crystal	space group	case	method	result	measured
platinum iridium silicide PtIr₃Si₄	P4mm	-	DFT (LDA)	density of states within about 0.2 eV of the Fermi level 0.546 states/eV per atom	-
tantalum tungsten nitride TaW₂N₃	P-6m2	+2% biaxial strain in the (0001) plane	DFT (LDA)	density of states within about 0.2 eV of the Fermi level 0.410 states/eV per atom; energy relative to the unstrained cell 16.84 meV/atom; mean in-plane stress, positive in tension 13.20 GPa	-
AuCu₂In intermetallic	F-43m	on the lattice of AuCu2Ti	rVV10	density of states within about 0.2 eV of the Fermi level 0.258 states/eV per atom; mean Fermi velocity 13.06 10⁵ m/s	-
Ta3Sb2	R-3m	-	r2SCAN+rVV10	density of states within about 0.2 eV of the Fermi level 0.543 states/eV per atom	-
D022 Mn3Ga	I4/mmm	-	DFT-PBE	density of states within about 0.2 eV of the Fermi level 0.824 states/eV per atom; mean Fermi velocity 2.900 10⁵ m/s; spin polarisation near the Fermi level -50.59 %; largest spin moment on one atom 2.646 μB	ordered moment 3.29 μB (D0_22, for Mn, 2b site, total magnitude, tilted 21 deg from c-axis, neutron diffraction)
PdPt₃Ge₂Si₂	Pm	-	PW91	density of states within about 0.2 eV of the Fermi level 0.262 states/eV per atom	-
L10 FeNi	P4/mmm	+0.75% uniaxial strain along [001]	revPBE	density of states within about 0.2 eV of the Fermi level 0.627 states/eV per atom; mean Fermi velocity 4.614 10⁵ m/s; spin polarisation near the Fermi level -44.43 %; largest spin moment on one atom 2.663 μB	unstrained Fe0.5Ni0.5 (alloy, Fm-3m): ordered moment 2.54 μB (single crystal, for Fe, 300 K, disordered, neutron scattering)
CuAl intermetallic	R-3m	-	LAK	density of states within about 0.2 eV of the Fermi level 0.324 states/eV per atom	-